First-principles data

| Formula | Space group | Theory | Remark | Result |
|---|---|---|---|---|
| W2Ga4Ge | P4/mbm | r2SCAN+rVV10, from the optical spectrum | - | ωp,intra 4.18 eV |
| Ba2MgIrO6 | Fm-3m | HSE06 | with a line 98% as strong at 606 cm⁻¹ | strongest IR-active phonon frequency from the HSE06 hybrid functional 275 1/cm |
| cubic Sr4TiNb3O12 | Im-3m, No. 229 | r2SCAN | - | mass density 5.61 g/cc; energy above the lowest-energy combination of other phases 4 meV/atom; energy of cohesion 6.45 eV/atom; DOS at EF 0.23 per eV per atom |
| rhombohedral LiZr2Rh2CuPbSn | R3m, No. 160 | r2SCAN+rVV10 | - | bulk modulus 144 GPa |